First-principles data

## ordered Cd0.25Hg0.25Zn0.5S [Pm]
revTPSS results
remark: doubtful: it includes the strain energy of another functional's geometry
enthalpy of formation: -0.49 eV per atom

## TiNbO4 [I-4m2]
PBEsol results
DOS near EF (about ±0.2 eV): 0.575 states/eV per atom
spin polarisation in the vicinity of the Fermi level: 57.96 %
largest local magnetic moment (spin contribution): 0.406 μB

## PdZrWS6 [Cm], Bi substitutional on S (Bi_S) (site 3 of 6), on 1 of 18 sublattice sites
PBE+D3(BJ) results
lattice parameter a: 11.58 Å
b-axis length: 3.247 Å
lattice constant c: 9.788 Å
average nearest-neighbor distance at the 3-coordinate dopant site: 2.959 Å
volumetric strain based on volume per atom: 1.617 %

## tetragonal perovskite lead titanate, Bi substitutional on Pb (Bi_Pb), 12.5% Bi-doped
HSEsol results
remark: doubtful: the moment doesn't fit the electron count, so bands are partly filled on this k-mesh
calculated width of the largest electronic gap close to EF: 2.631 eV
calculated gap between the highest occupied and lowest unoccupied levels: 0.000 eV
net spin magnetization integrated over the cell: 0.511 μB
largest local magnetic moment (spin contribution): 0.113 μB

## Sn2Si5Ge7 [Imm2], neutral H interstitial defect (H_i), 28 atoms per supercell
PBEsol results
calculated gap between the highest occupied and lowest unoccupied levels: 0.000 eV

## TiMoSSe3 [P3m1], neutral S vacancy, 24-atom cell, from the pure elements
PBE+D3(BJ) results
formation energy E_f: 3.70 eV

## HfSi4C5 [I-4], N substitutional on C (N_C) (next to 4 Si), on 1 of 20 sublattice sites
MACE-MPA-0 (machine-learned potential) results
substitution energy: -1.87 eV

## BN [Fmm2], sheet, 1 layer
PET-MAD-S 1.6 (machine-learned potential) results
remark: doubtful: it includes the strain energy of another functional's geometry
enthalpy of formation: -1.40 eV per atom

## ScInAl2O6 [R3], Ti substitutional on Al (Ti_Al) (site 1 of 2), on 1 of 8 sublattice sites
PBE results
remark: doubtful
net spin magnetization integrated over the cell: 0.926 μB

## Ti4CN(100) surface [I-4m2], 8.3 Å slab
LDA results
E_surf: 2.23 J/m^2

## Sn3Te2(010) surface [P21/m], 6.0 Å slab
PBE results
E_surf: 0.21 J/m^2

## alpha-cristobalite SiO2 [P43212], (001) surface, 5.3 Å film
PBE results
remark: doubtful: it includes the strain energy of another functional's geometry
E_surf: 1.90 J/m^2
experiment: SiO2 (amorphous): mean surface energy = 0.259 J/m² (296 K, surface enthalpy, dried precipitated silica gel, heat of solution calorimetry)